Calculated properties

Q: What does r2SCAN give for a neutral Co vacancy in Fe8Co (I4/mmm)?
A: The ΔM_tot per vacancy is -1.13 μB.